Simulation summary

Al2 Cu4 Hf1 Y1 (P-6m2); MACE-MPA-0 (machine-learned potential) (remark: without LO-TO splitting); highest optical phonon frequency at Γ: 291 cm-1
TiV (Imma); HSE06; minimum optical phonon frequency ω_min at the Γ point (imaginary modes negative): -96.52 cm-1
wurtzite indium antimonide, shear strain of +3% between the [0001] and [1-100] directions; PBEsol+D3(BJ); minimum optical phonon frequency ω_min at the Γ point (imaginary modes negative): 23.22 cm-1
chalcopyrite BeSnAs2 (I-42d); sX-LDA; calculated band gap: 1.1 eV
Ir1 Si1 Y2 (Amm2), +2% axial strain along [001] at fixed cross-section; HSE06; minimum optical phonon frequency ω_min at the Γ point (imaginary modes negative): 89.90 cm-1
rhombohedral Bi2Te3 (R-3m), -3.6% uniaxial strain along [1-100], other dimensions held; rVV10; minimum optical phonon frequency ω_min at the Γ point (imaginary modes negative): 38.30 cm-1
In2 Sb1 Se1 (P4/mmm); WC (remark: without LO-TO splitting); highest optical phonon frequency at Γ: 165 cm-1
C1 Cu1 Nb2 S2 (P3m1); HSE06; average volume per atom: 15 Å3/atom
Ir1 Ni1 Si2 (Pmm2); optB88-vdW; E_f: -0.4 eV/atom
H6 Rb1 Ru1 Y1 (F-43m), in the KYRuH6 lattice; N12; minimum optical phonon frequency ω_min at the Γ point (imaginary modes negative): 102.8 cm-1; direction-averaged optical dielectric constant: 5.546; directionally averaged long-wavelength refractive index: 2.355; ne − no: 0.000
zinc hexafluorostannate (Fm-3m); GGA-PBEsol; static dielectric constant κ: 6
As4 B1 C4 Li1 (P-43m); r²SCAN; E_f: 1.0 eV/atom